Task: estimate the DFT-r2SCAN result for Ag substituting for W in ZrWMo2Si4 in Pmm2 (1 in 4).
Answer: electronic density of states near the Fermi level (within about 0.4 eV) 0.463 states/eV per atom

Q: What does DFT-r2SCAN give for neutral O in an interstitial position in delta-Al3Pd2 (calculated in a cell of 30 atoms)?
A: The electronic density of states near the Fermi level (within about 0.4 eV) is 0.217 states/eV per atom.

Task: estimate the DFT-r2SCAN result for neutral C in an interstitial position in Li in Fm-3m (calculated in a cell of 36 atoms).
Answer: electronic density of states near the Fermi level (within about 0.4 eV) 0.427 states/eV per atom

Task: estimate the DFT-r2SCAN result for neutral Mg on the Pd site in B2 MgPd (calculated in a cell of 32 atoms).
Answer: electronic density of states near the Fermi level (within about 0.4 eV) 0.349 states/eV per atom

Q: What does TPSS give for a neutral Ta vacancy in TiTaAl6 in P4/mmm (32-atom cell)?
A: The electronic density of states near the Fermi level (within about 0.4 eV) is 0.318 states/eV per atom.

Q: What does rev-vdW-DF2 give for Mo3Se3Te5Ti in P3m1?
A: The electronic density of states near the Fermi level (within about 0.4 eV) is 0.305 states/eV per atom.

Task: estimate the revTPSS result for a neutral Mo vacancy (3-fold site) in HfMoCN in P3 (36-atom cell).
Answer: electronic density of states near the Fermi level (within about 0.4 eV) 0.314 states/eV per atom

Task: estimate the DFT-PBEsol result for Pb substituting for Sb in Cu2Sb in P4/nmm (1 in 8).
Answer: electronic density of states near the Fermi level (within about 0.4 eV) 0.295 states/eV per atom

Q: What does DFT-r2SCAN give for a neutral missing O atom in IrO2 in P42/mnm (calculated in a cell of 24 atoms) (remark: doubtful: the average over energy may be far from the value at the Fermi level itself, and can even change the other way)?
A: The electronic density of states near the Fermi level (within about 0.4 eV) is 0.477 states/eV per atom.

Q: What does DFT-PBE give for neutral Pb on the Fe site (site 2 of 2) in Fe2O6PbZr in R3 (calculated in a cell of 30 atoms) (remark: not the ground state; doubtful)?
A: The electronic density of states near the Fermi level (within about 0.4 eV) is 0.315 states/eV per atom and the spin polarisation in the vicinity of the Fermi level is 7.34 %.

Task: estimate the DFT-r2SCAN result for a Mn substitutional on Fe (14-fold site) in Al2CFe6 in P4/mmm (1 out of 24).
Answer: electronic density of states near the Fermi level (within about 0.4 eV) 0.669 states/eV per atom, spin polarisation in the vicinity of the Fermi level -37.20 %, total spin moment ms of the cell 54.25 Bohr magnetons and largest on-site spin moment 2.700 Bohr magnetons

Task: estimate the r2SCAN+D3(BJ) result for neutral Ge on the Sn site (next to 3 Ge and 1 Sn) in ordered Ge0.4Sn0.6 in C2/m (calculated in a cell of 30 atoms).
Answer: electronic density of states near the Fermi level (within about 0.4 eV) 0.059 states/eV per atom

Q: What does DFT-PBEsol give for CNNbV in P3m1?
A: The electronic density of states near the Fermi level (within about 0.4 eV) is 0.496 states/eV per atom.

Task: estimate the SCAN result for neutral Si on the C site in CGeSi2 in P-4m2 (calculated in a cell of 32 atoms).
Answer: electronic density of states near the Fermi level (within about 0.4 eV) 0.133 states/eV per atom

Task: estimate the DFT-PBE result for neutral C in an interstitial position in MoP4Ta2W in Amm2 (calculated in a cell of 24 atoms).
Answer: electronic density of states near the Fermi level (within about 0.4 eV) 0.327 states/eV per atom

Task: estimate the DFT-PBE result for neutral C in an interstitial position in Al2Zn in P-3m1 (calculated in a cell of 24 atoms).
Answer: electronic density of states near the Fermi level (within about 0.4 eV) 0.323 states/eV per atom